Computed values

| compound | space group | theory | calculated bandgap energy [eV] |
|---|---|---|---|
| LaSiAl₃ | I4mm | GGA-PBEsol | 0.00 |